First-principles data

## rhombohedral Cd<sub>2</sub>NF(11-20) surface (R-3m, No. 166), 6.9 Å thin film
AM05 results
remark: doubtful
near-Fermi-level density of states (DOS, window half-width ≈ 0.2 eV): 0.209 states/eV per atom